{"compound": "bare Si(100), with buckled dimers (p(2×2))", "system": "Hf atom (bonded to 4 I, and to 2 Si of the surface) of intact adsorbed HfI4, coverage 0.85 per nm²", "method": "r²SCAN+rVV10", "d_min(Hf–I) [angstrom]": 2.74, "longest Hf–I bond length [angstrom]": 3.11, "shortest adsorbate–surface Hf–Si distance [angstrom]": 2.69, "d_max(Hf–Si_surf) [angstrom]": 2.70, "perpendicular height above the outermost heavy atom of the adsorbate-free substrate [angstrom]": 2.0}
{"compound": "amorphous SiO₂ bearing 4.1 silicon-bound CH₃ groups per square nanometer", "system": "Hf atom (in HfI3; bonded to 3 I, and to O of the surface) of reacted HfI4 (split into HfI3 (on O) and I (on Si)), coverage 0.69 per nm²", "method": "r²SCAN+rVV10", "remark": "one small patch, and a learned potential made the glass; other products may be lower", "d_min(Hf–I) [angstrom]": 2.67, "longest Hf–I bond length [angstrom]": 2.69, "Hf–O bond length to the surface [angstrom]": 1.90, "perpendicular height above the outermost heavy atom of the adsorbate-free substrate [angstrom]": 1.2}